{"compound": "baddeleyite (O2Zr)", "system": "Cl(O)–F(O), charge +1, spin 1/2, on the O site with 3 Zr at a mean 2.09 Å and the O site with 3 Zr at a mean 2.09 Å, about C1 symmetry, nucleus: Zr with 5 O at 2.11 to 2.21 Å, 1 F at 2.30 Å and 1 Cl at 2.45 Å, with the most spin", "method": "r²SCAN on HSE06 geometries", "remark": "not checked against measurements", "quadrupolar coupling constant of ⁹¹Zr [MHz]": -42.9}
{"compound": "HfO4Zr", "space_group": "Pc", "system": "Ga(Hf)–V(O), polar orthorhombic phase, Hf and Zr in alternate (001) planes, charge 0, spin 1/2, on the O site with 2 Hf and 1 Zr at a mean 2.11 Å, about C1 symmetry, nucleus: Zr with 6 O at 2.01 to 2.19 Å, 3.98 Å from the atom with the most spin", "method": "HSE06", "remark": "this charge is never the stable one", "quadrupolar coupling constant of ⁹¹Zr [MHz]": -73.7, "quadrupolar asymmetry parameter η_Q": 0.19, "Voronoi spin population of the atom [electrons]": 0.069, "s-projected spin magnetization within the atom's PAW sphere [electrons]": 0.005, "p-orbital spin population in the atom's PAW sphere [electrons]": 0.002, "atomic d spin population ρ_d (PAW sphere) [electrons]": 0.021}